Computed values

[DFT (LDA)] ordered LiZnAs0.5P0.5 (space group P-4m2, no. 115), SL with (m, n) = (1, 1): conduction-band effective mass = 0.29 mₑ
[DFT-PBEsol] zincblende Si0.5Ge0.5, under biaxial strain of -0.5% in the (001) plane: conduction-band effective mass = 0.26 mₑ
[DFT-r2SCAN] GaBP2 (space group P3m1, no. 156): conduction-band effective mass = 0.31 mₑ
[DFT-r2SCAN] GaAlSb2 (space group P-4m2), -1.2% biaxial strain in the (001) plane: conduction-band effective mass = 0.13 mₑ
[GLLB-SC] ordered Ga0.75Al0.25P (space group I-42m, no. 121), at the lattice parameters of Ga3AlAs4 (remark: doubtful): conduction-band effective mass = 0.13 mₑ
[non-SCC DFTB (tight binding)] cubic boron nitride, under biaxial strain of -0.5% in the (111) plane: conduction-band effective mass = 0.52 mₑ
[DFT-r2SCAN] Cs2SnBr4Cl2 (space group I4/mmm, no. 139): conduction-band effective mass = 0.47 mₑ
[rSCAN] YAlN2 (space group P3m1), +2% biaxial strain in the (0001) plane: conduction-band effective mass = 0.25 mₑ
[DFT-PBE] MgZnSSe (space group Pmm2), +1.6% biaxial strain in the (010) plane: conduction-band effective mass = 0.18 mₑ
[DFT (LDA)] KLi2Sb (space group Fm-3m): conduction-band effective mass = 0.49 mₑ
[WC] rocksalt barium telluride (space group Fm-3m, no. 225), under biaxial strain of +2% in the (001) plane (remark: doubtful): conduction-band effective mass = 0.36 mₑ
[DFT-PBE] MgZnTe2 (space group P-4m2): conduction-band effective mass = 0.14 mₑ
[DFT-PBEsol] Al2AsP (space group P-4m2): conduction-band effective mass = 0.29 mₑ
[SCAN] ordered Na0.25Li0.75Br (space group Pm-3m, no. 221): conduction-band effective mass = 0.35 mₑ
[PBE+D3] CdMg2N2 (space group P-3m1, no. 164) (remark: doubtful: the gap is so narrow that the bands may be inverted): conduction-band effective mass = 0.07 mₑ
[PBEsol+SOC] antifluorite sodium selenide: conduction-band effective mass = 0.23 mₑ